First-principles data

* VB₃ (space group R-3m, No. 166): PBE density 4.43 g/cm^3, decomposition energy ΔEd (compound minus competing phases) 54 meV/atom, E_coh per atom 6.54 eV/atom, density of states at the Fermi level 0.14 per eV per atom
* NaFeCl4 (space group P212121): r2SCAN+rVV10 density 2.45 g/cm^3, decomposition energy ΔEd (compound minus competing phases) -9 meV/atom, E_coh per atom 3.38 eV/atom
* UO3 (space group P4/mbm): r2SCAN density 6.53 g/cm^3, E_coh per atom 6.73 eV/atom [measured: UO3 (monoclinic): density 8.25 g/cm³]
* K2PtAs2 (space group Cmcm), no spin: PBE density 4.92 g/cm^3, E_coh per atom 3.00 eV/atom, density of states at the Fermi level 0.83 per eV per atom
* Ti₅Sn₃ (space group P6₃/mcm, No. 193): r2SCAN density 6.51 g/cm^3, decomposition energy ΔEd (compound minus competing phases) 0 meV/atom, E_coh per atom 4.54 eV/atom, density of states at the Fermi level 0.67 per eV per atom
* CaNiSi (space group Pnma, No. 62): r2SCAN density 4.15 g/cm^3
* ScPdP (space group Pnma, No. 62): r2SCAN density 6.40 g/cm^3, E_coh per atom 5.17 eV/atom, density of states at the Fermi level 0.03 per eV per atom
* CaLaCoO₄ (space group Cmmm, No. 65): r2SCAN+U density 5.91 g/cm^3
* CsBiO₂ (space group C2/c, No. 15): r2SCAN+rVV10 density 6.62 g/cm^3, decomposition energy ΔEd (compound minus competing phases) -28 meV/atom, E_coh per atom 3.76 eV/atom
* LaRhSe (space group P2₁3, No. 198): r2SCAN+rVV10 density 7.82 g/cm^3, E_coh per atom 5.49 eV/atom
* alpha-cadmium(II) sulfate: r2SCAN+rVV10 density 4.82 g/cm^3, decomposition energy ΔEd (compound minus competing phases) -111 meV/atom, E_coh per atom 4.22 eV/atom [measured: density 4.691 g/cm³ (293 K)]
* EuIr4Si2 (space group Cmmm): r2SCAN density 14.36 g/cm^3, decomposition energy ΔEd (compound minus competing phases) 130 meV/atom, E_coh per atom 6.37 eV/atom, density of states at the Fermi level 0.67 per eV per atom
* Mn₃NiPd₂ (space group P4/mmm, No. 123): PBE density 8.81 g/cm^3, decomposition energy ΔEd (compound minus competing phases) 27 meV/atom, E_coh per atom 4.20 eV/atom, density of states at the Fermi level 0.18 per eV per atom
* LiNbCoAl₄ (space group P4/mmm, No. 123), spin-restricted: r2SCAN density 4.20 g/cm^3, E_coh per atom 4.20 eV/atom, density of states at the Fermi level 0.30 per eV per atom
* NaCuMn2F8 (space group P-1): r2SCAN density 3.91 g/cm^3, decomposition energy ΔEd (compound minus competing phases) 9 meV/atom, E_coh per atom 4.20 eV/atom
* Y₃Mn₅O₁₂ (space group Pm, No. 6): r2SCAN density 5.16 g/cm^3, decomposition energy ΔEd (compound minus competing phases) 38 meV/atom, E_coh per atom 5.89 eV/atom
* CsFeOSe (space group Ima2, No. 46): r2SCAN density 4.76 g/cm^3, decomposition energy ΔEd (compound minus competing phases) -10 meV/atom, E_coh per atom 4.07 eV/atom
* In₃MoBr₅ (space group C2/m, No. 12): r2SCAN+U density 4.35 g/cm^3, decomposition energy ΔEd (compound minus competing phases) 110 meV/atom
* CdFeS₂ (space group P-4m2, No. 115): r2SCAN density 4.32 g/cm^3, decomposition energy ΔEd (compound minus competing phases) 66 meV/atom, E_coh per atom 3.52 eV/atom
* VCoB₃ (space group Cmcm, No. 63): PBE density 6.04 g/cm^3, E_coh per atom 6.45 eV/atom, density of states at the Fermi level 0.36 per eV per atom
* Cu₂MgO₄ (space group R-3m, No. 166): r2SCAN+rVV10 density 5.29 g/cm^3, E_coh per atom 4.23 eV/atom
* NaFe(SeO3)2 (space group P21/c): r2SCAN density 4.41 g/cm^3, decomposition energy ΔEd (compound minus competing phases) 12 meV/atom, E_coh per atom 4.05 eV/atom
* TlGeCl3 (space group P63): r2SCAN density 4.04 g/cm^3, E_coh per atom 2.99 eV/atom
* NaCrN₂ (space group R-3m, No. 166): r2SCAN density 4.32 g/cm^3, decomposition energy ΔEd (compound minus competing phases) 268 meV/atom, E_coh per atom 3.83 eV/atom
* In₆ReO₁₂ (space group R-3, No. 148): r2SCAN density 7.58 g/cm^3, decomposition energy ΔEd (compound minus competing phases) 43 meV/atom, E_coh per atom 4.74 eV/atom
* double perovskite Ba₂NiMoO₆ (space group Fm-3m, No. 225): PBE density 6.57 g/cm^3, decomposition energy ΔEd (compound minus competing phases) 72 meV/atom, E_coh per atom 5.56 eV/atom
* LiO3 (space group Imm2): r2SCAN+rVV10 density 2.41 g/cm^3, E_coh per atom 3.25 eV/atom
* LaPtAl (space group Pnma, No. 62): PBEsol density 9.46 g/cm^3, density of states at the Fermi level 0.53 per eV per atom
* Tl2PdF4 (space group P4/mmm): r2SCAN density 6.81 g/cm^3, E_coh per atom 3.40 eV/atom
* MoO2F2 (space group Fmm2): r2SCAN density 4.16 g/cm^3, decomposition energy ΔEd (compound minus competing phases) -26 meV/atom, E_coh per atom 5.04 eV/atom [measured: MoO2F2 (phase not stated): density 3.494 g/cm³ (298 K)]
* ScCrF₅ (space group C2/c, No. 15): r2SCAN+U density 3.36 g/cm^3, decomposition energy ΔEd (compound minus competing phases) 31 meV/atom
* BeNi₂OF₄ (space group I4₁/amd, No. 141): r2SCAN+U density 4.11 g/cm^3, decomposition energy ΔEd (compound minus competing phases) 108 meV/atom